Calculations on Cu<sub>3</sub>MgFe<sub>2</sub>O<sub>8</sub> (No. 166) with r²SCAN+U yield an unscreened Drude plasma energy of 1.46 eV, a lowest principal unscreened plasma frequency of 1.29 eV, a total solar absorptance of an opaque surface of 74 %, a visible light transmittance of a 10 nm film of 56 % and an interband ε<sub>2</sub> averaged over 800–2500 nm of 3.6.